Simulation summary

- bare Rh(111), surface Rh atom (bonded to 9 Rh, and to C of the adsorbate; 0.1 Å above the adsorbate-free surface's top heavy atom; one of 6 alike) beside reacted W(CO)6 (split into C4O4W (on Rh) and 2 × CO (on Rh)), coverage 1.01 per nm²: r²SCAN on r²SCAN+rVV10 geometries (remark: other products may be lower) Rh Bader charge (ground state) 0.05 e, final-state partial charge on Rh from Bader analysis, including the charge of the core hole -0.08 e, range of initial-state Rh 3d5/2 core-level shifts among like atoms (max − min) 0.07 eV